With PBEsol0, we obtain for SnGeO4 (Cmmm) a calculated bandgap energy of 3.26 eV.
Calculations on Cu<sub>4</sub>MnTe<sub>4</sub> (I-42m) with PBEsol+SOC yield a calculated bandgap energy of 0.00 eV.
With PBEsol, we obtain for BeCd<sub>3</sub>Se<sub>2</sub>Te<sub>2</sub> (Pmm2) a calculated bandgap energy of 0.65 eV.
Calculations on CSe<sub>2</sub> (carbon diselenide) (P6<sub>3</sub>/mmc) with HSE12s yield a calculated bandgap energy of 0.00 eV.